First-principles data

Crystal & Symmetry & System & Functional & Remark & Result \\
\hline
rhombohedral KTlI2 & R3m & - & PET-MAD-S 1.6 (machine-learned potential) & - & bulk modulus B0 13 GPa \\
ZrScRu2Co4C2 & I4/mmm & - & PBEsol & - & volume per atom 11.6 Å^3/atom \\
orthorhombic InGa3PSb2As & Pmm2 & -3% uniaxial strain parallel to [001] & MS1 & - & calculated minimum direct band gap 0.148 eV \\
tetragonal Ta2NbSb & P42/mmc & - & SCAN & doubtful: it includes the strain energy of another functional's geometry & E_f -0.25 eV atom⁻¹ \\
cubic Pd4Mg3In5 & P-43m & - & PBEsol & - & electronic DOS in a window of about ±0.4 eV centered on the Fermi energy 0.446 states/eV per atom; isotropic shear modulus μ (Hill approximation) 23.29 GPa; E_Hill 63.80 GPa; elastic stiffness constant C11 115.3 GPa; elastic stiffness constant C12 65.00 GPa; elastic stiffness constant C44 22.13 GPa \\
tetragonal GaAl4N5 & I-4 & - & PBEsol & doubtful & hole effective mass mh* harmonically averaged over directions 0.614 m0 \\
ScHfZr2N & P4/mmm & - & r²SCAN & - & E_f -0.78 eV atom⁻¹ \\
TiAgF6 & P-1 & +0.5% biaxial strain in the (001) plane & HISS & - & lowest optical-branch frequency at the BZ center (negative for an imaginary mode) 40.40 cm⁻¹ \\
IrAlCu2 & P4mm & - & HSE06 & without LO-TO splitting & highest-frequency Γ mode without LO–TO splitting 341 cm⁻¹ \\
monoclinic MgLa2GeO6 & C2/m & - & rVV10 & doubtful & hole effective mass mh* harmonically averaged over directions 1.553 m0 \\
Y2PdZnAl4 & Amm2 & - & r²SCAN & - & electronic DOS in a window of about ±0.2 eV centered on the Fermi energy 0.325 states/eV per atom \\
CaCuRuGe2 & I-4m2 & - & r²SCAN & - & volume per atom 17.6 Å^3/atom \\
cubic ZrAuIn & F-43m & fixed TiAuIn cell & LAK & - & calculated minimum direct band gap 0.979 eV \\
SiGeCl4 & Pmn21 & +3% biaxial strain in the (100) plane & LDA & without LO-TO splitting & highest-frequency Γ mode without LO–TO splitting 606 cm⁻¹ \\
trigonal Ga6As5Sb & P3m1 & - & PBEsol & - & bulk modulus B0 64 GPa \\
orthorhombic Pt3SiGe & Cmcm & - & HSE06 & - & volume per atom 15.5 Å^3/atom \\
orthorhombic WRh2Cu & Fmmm & - & optB88-vdW & - & volume per atom 14.1 Å^3/atom \\
rhombohedral Na2PbCdCl6 & R3 & +0.5% uniaxial strain parallel to [1-100] & r²SCAN & without LO-TO splitting & highest-frequency Γ mode without LO–TO splitting 247 cm⁻¹ \\
Sn2PbSi5 & P-42m & -0.75% uniaxial strain along [001] & r²SCAN & - & energy relative to the unstrained structure 0.378 meV atom⁻¹; longitudinal stress in uniaxial tension (+) or compression (−) -0.603 GPa \\
LaYGeSe & R3m & - & PBEsol & - & bulk modulus B0 68 GPa \\
rhombohedral Sr2AgO2Cl & R-3m & - & r²SCAN & without LO-TO splitting & highest-frequency Γ mode without LO–TO splitting 540 cm⁻¹ \\
tetragonal AlPt & P4/mmm & - & HISS & - & electronic DOS in a window of about ±0.2 eV centered on the Fermi energy 0.269 states/eV per atom \\
Na3ScP2O8 & C2/m & - & PBEsol & - & bulk modulus B0 74 GPa \\
monoclinic Cu4Hg2SiGeS8 & Pm & -1% uniaxial strain parallel to [100] & CHGNet 0.3.0 (machine-learned potential) & without LO-TO splitting & highest-frequency Γ mode without LO–TO splitting 364 cm⁻¹ \\
orthorhombic Ba2PtZn & Amm2 & - & r²SCAN & - & E_f -0.58 eV atom⁻¹ \\
tetragonal Hf2Al & I4/mcm & - & LDA & - & volume per atom 19.0 Å^3/atom \\
triclinic Ba2Ga2Al2Se5S3 & P1 & - & PBEsol & - & average ε∞ 5.578; direction-averaged n(0) 2.362 \\
RbCdIrBr5Cl & P1 & - & HSE06 & - & maximum zone-centre vibrational frequency of the computational cell 299.6 cm⁻¹; E_mix (ref. RbCdIrCl6 and RbCdIrBr6, both P312) 0.103 meV atom⁻¹ \\
rhombohedral LuTlTe2 & R-3m & - & PBE0@PBE & - & calculated band gap Eg 1.43 eV \\
Ga4GeAs2Se & I-42m & - & HSE06 & - & CBM effective mass 0.06 m0 \\
tetragonal Ti4CuGa & I422 & - & PET-OMat-S (machine-learned potential) & - & bulk modulus B0 107 GPa \\
cubic Ni3SnN & Pm-3m & - & PBEsol & - & volume per atom 11.4 Å^3/atom \\